formula	space group	case	functional	result
Ge7C	P3m1	-	SCAN	DOS near E_F (about ±0.2 eV) 0.064 states/eV per atom
SnZnO2	Pm	-	HSE06+D3(BJ)	theoretical min. direct gap 1.279 eV
RuCoGa2	P4/mmm	at 6 GPa	PET-OMat-S (machine-learned potential)	V/N 12.6 Å^3/atom
Hf2TaNbC4	C2/m	(001) plane strained biaxially by -1%	PET-OMat-S (machine-learned potential)	V/N 11.7 Å^3/atom
GeSi2O6	C222	+1.6% biaxial strain in the (010) plane, other dimensions held	MS2	theoretical bandgap 4.59 eV
Ga4P3As	Cm	-	GFN1-xTB (tight binding)	V/N 22.8 Å^3/atom
MnFePt2	I-4m2	uniaxial strain ∥ [001]: -1%	DFT (PBE)	net magnetic moment μ 0.14 μB/atom
TiWCN	R3m	-	DFT (PBEsol)	DOS near E_F (about ±0.2 eV) 0.341 states/eV per atom; average v_F 6.193 10⁵ m/s
TiSiO4	P2	(100) plane strained biaxially by +3%	LAK	theoretical bandgap 4.48 eV
Ta4GeC3	P-43m	uniaxial strain ∥ [001]: +0.5%	PET-OMAD-S (machine-learned potential)	V/N 15.9 Å^3/atom
TiZr5N6	P-6m2	-	PET-OMAD-S (machine-learned potential)	V/N 11.3 Å^3/atom
CdCl2-type CoCl2	R-3m	-2.25% biaxial strain in the (0001) plane	rev-vdW-DF2	ε_⊥ (normal to the (0001) plane) 1.431 %
TaWS4	-	sheet	DFT (PBE)	unit-cell parameter a 3.272 angstrom; cell parameter along the b axis 5.685 angstrom; average nearest-neighbor distance 2.436 angstrom; geometric thickness (center to center of the outermost atoms) 3.134 angstrom
Al4MgZnO8	F-43m	+2% biaxial (111) strain at constant perpendicular cell length	rigid-ion Morse (force field)	E_strain 11.53 meV atom⁻¹; average in-plane stress (σ_xx + σ_yy)/2 (tensile > 0) 9.439 GPa
LuInN2	P4/mmm	-	DFT (PBEsol)	formation energy from the elements -0.84 eV atom⁻¹
AlB3Sb4	P-43m	-	DFT (r2SCAN)	V/N 20.8 Å^3/atom